Formula  Symmetry  Theory  (ρλ)_c [10⁻¹⁶ Ω m²]
hexagonal LaIrZn  P-6m2, hexagonal  r2SCAN meta-GGA  31.49